- Ge (space group Fd3̄m, No. 227), ordered alloy formed by replacing 1 out of every 16 Ge atoms with Ti, neutral Ge15Ti cell of symmetry F-43m, in shear on (111) along [11-2], other stresses relaxed: r²SCAN distance between the Ge-Ge neighbours that the load stretches most (at 17.5% shear strain) 2.524 Å, distance between the Ge-Ge neighbours that the load stretches most (at 21% shear strain) 2.540 Å, distance between the Ge-Ge neighbours that the load stretches most (at 24.5% shear strain) 2.559 Å, distance between the Ge-Ge neighbours that the load stretches most (at 26.2% shear strain) 2.569 Å